DFT (r2SCAN) predicts that GaAsO₄ (Cmmm) (temperature: 300, grain: 20) has a phonon thermal conductivity along the c axis at room temperature from r2SCAN Boltzmann transport calculations of 41.18 W/m·K.